Computed values

BaAlBO$_{3}$F$_{2}$ (P6$_{3}$/m, #176), neutral B vacancy, supercell of 48 atoms | PBEsol | net spin moment of the cell 3 μB | largest spin moment on one atom 0.809 μB
diamond (carbon), substitutional Ga atom, 1 out of 54 | r²SCAN (remark: doubtful: the moment doesn't fit the electron count, so bands are partly filled on this k-mesh) | net spin moment of the cell 0.776 μB | largest spin moment on one atom 0.135 μB
CrGaB2O6 (R-3), Zn substituting for B, 1 in 8 | r²SCAN | net spin moment of the cell 11 μB | largest spin moment on one atom 2.835 μB
Ga$_{2}$TeS, Sn atom occupying a Ga lattice site (next to 1 Ga and 3 Te) in a sheet, 1 out of 18 | MS-PBEl (remark: doubtful) | net spin moment of the cell 0.500 μB | largest spin moment on one atom 0.107 μB
sanmartinite (zinc tungstate), Ga atom occupying a W lattice site, 25% Ga-doped | LDA | net spin moment of the cell 3 μB | largest spin moment on one atom 0.734 μB
Cd$_{2}$SSe (P$\bar{4}$m2, #115), P atom occupying a Se lattice site, 1 out of 8 | HSE06 (remark: doubtful: the k-mesh, or the interpolation on it, may be too coarse) | net spin moment of the cell 1 μB | largest spin moment on one atom 0.372 μB
Ba$_{5}$P$_{4}$ (Cmce, #64), Si atom occupying a P lattice site (next to 1 P), 1 out of 16 | PBEsol (remark: doubtful) | net spin moment of the cell 0.336 μB | largest spin moment on one atom 0.059 μB
Rb$_{6}$HgS$_{4}$ (P6$_{3}$mc, #186), P atom occupying a S lattice site (8-fold site), 1 out of 16 | r²SCAN | net spin moment of the cell 1 μB | largest spin moment on one atom 0.497 μB
Th3P4-type zirconium(IV) nitride, Co atom occupying a Zr lattice site, 1 out of 12 | PBEsol+SOC (remark: doubtful: the moment doesn't fit the electron count, so bands are partly filled on this k-mesh) | net spin moment of the cell 0.620 μB | largest spin moment on one atom 0.422 μB | largest orbital moment on one atom, in size 0.020 μB
NaCaCrH6 (F-43m), Mn substituting for Cr, 1 in 4 | PBEsol | net spin moment of the cell 11 μB | largest spin moment on one atom 2.097 μB
K$_{2}$HF (R$\bar{3}$m, #166), neutral K vacancy, supercell of 52 atoms | PBEsol | net spin moment of the cell 1 μB | largest spin moment on one atom 0.139 μB
CsMgH$_{3}$ (R$\bar{3}$m, #166), O atom occupying a H lattice site (site 1 of 2), 11.1% O-doped | revTPSS | net spin moment of the cell 1 μB | largest spin moment on one atom 0.320 μB
GeSi$_{2}$ (P6$_{3}$/mmc, #194), Mg atom occupying a Si lattice site (next to 4 Si), 1 out of 24 | PBEsol (remark: doubtful) | net spin moment of the cell 0.498 μB | largest spin moment on one atom 0.042 μB
SrNi$_{4}$O$_{8}$ (R$\bar{3}$m, #166), Al atom occupying an O lattice site (site 2 of 2), 1 out of 16 | vdW-DF2 | net spin moment of the cell 6.999 μB | largest spin moment on one atom 1.402 μB
FrNbOBr$_{4}$ (C2, #5), N atom occupying an O lattice site, 1 out of 5 | r2SCAN+D3(BJ) | net spin moment of the cell 1 μB | largest spin moment on one atom 0.480 μB
Cs$_{2}$NbSBr$_{5}$ (I4mm, #107), neutral Br vacancy (site 1 of 2), supercell of 36 atoms | LDA (remark: doubtful: the moment doesn't fit the electron count, so bands are partly filled on this k-mesh) | net spin moment of the cell 0.778 μB | largest spin moment on one atom 0.421 μB